Simulation summary

With r2SCANh, we obtain for SrPb5Te6 (C2/m) a calculated bandgap energy of 1.77 eV.
Calculations on GaSn₃ (No. 221) (lattice parameters set to Cu₃Ga values) with HISS yield a calculated bandgap energy of 0.00 eV.
Calculations on Al₃Cu₃Ru (No. 160) (+1% strain applied along the [112̄0] axis) with PBEsol yield a calculated bandgap energy of 0.00 eV.
With HSE06, we obtain for Sc₂GeTe (No. 156) (25% unlike-species pairs, P3m1 ordering) a calculated bandgap energy of 0.00 eV.
With GW (G0W0 from r2SCAN), we obtain for Al₇InAs₇Sb (No. 8) a calculated bandgap energy of 1.85 eV.
With PBEsol, we obtain for PtCu₃RuTa (No. 8) (33% unlike-species pairs, Cm ordering) a calculated bandgap energy of 0.00 eV.
Calculations on Zn₂CdMgO₄ (No. 160) (+3% (112̄0) biaxial strain) with PBEsol yield a calculated bandgap energy of 0.21 eV.
Calculations on TlH₂N (No. 11) (ε_biax = +1.5% in the (001) plane, all other strains zero) with r2SCAN+rVV10 (remark: doubtful: a control may not isolate what it is meant to, or may not be quite as described) yield a calculated bandgap energy of 1.02 eV.
With r2SCAN+rVV10, we obtain for MgZrO3 (P4mm) a calculated bandgap energy of 2.70 eV.
Calculations on ZnCoLa (No. 189) (lattice parameters set to LaIrZn values) with HLE17 yield a calculated bandgap energy of 0.00 eV.
With HSEsol, we obtain for TiZrN₂ (No. 5) (ε_biax = -4.5% in the (010) plane, all other strains zero) a calculated bandgap energy of 0.00 eV.
Calculations on Hg₄Mg₃Se₇ (No. 160) (29% unlike-species pairs, R3m ordering) with HSE06 yield a calculated bandgap energy of 0.62 eV.
Experimentally, unstrained PbO (litharge (α, tetragonal), P4/nmm) has a band gap of 1.9 eV. Calculations on litharge (lead monoxide) (uniaxial [100] strain of +2%, laterally clamped) with LDA yield a calculated bandgap energy of 1.17 eV.
Calculations on C₁₀H₁₀Cl₂CdN₆O₂ (No. 2) with r2SCAN+D3(BJ) yield a calculated bandgap energy of 2.80 eV.
With PBEsol, we obtain for CuNi₂Se₆ (No. 12) a calculated bandgap energy of 0.00 eV.
With GLLB-SC, we obtain for Ga₄TeSe₃ (No. 8) a calculated bandgap energy of 1.59 eV.
With HSE06, we obtain for PtSnTiSe₆ (No. 149) (at a pressure of 8 GPa) a calculated bandgap energy of 0.00 eV.
With r2SCAN-L, we obtain for H₂CdF₄ (No. 12) (lattice parameters set to H₂HgF₄ values) a calculated bandgap energy of 4.36 eV.
With HSE06, we obtain for MgPt2Al (P4/mmm) (+0.5% uniaxial strain along [001]) a calculated bandgap energy of 0.00 eV.
Calculations on Hf4ZrS6Se4 (P3m1) (at 2 GPa) with rev-vdW-DF2 yield a calculated bandgap energy of 0.34 eV.
Calculations on CoV₂ (No. 140) (lattice parameters set to Nb₂Co values) with r2SCAN yield a calculated bandgap energy of 0.00 eV.
With PBEsol+DMFT, we obtain for NbHf₄N₄ (No. 87) (at a pressure of 5 GPa) a calculated bandgap energy of 0.00 eV.
With PBEsol0, we obtain for C₃H₅NTe₂ (No. 2) a calculated bandgap energy of 3.48 eV.
With r2SCAN-L, we obtain for V2Ga3 (P-1) a calculated bandgap energy of 0.00 eV.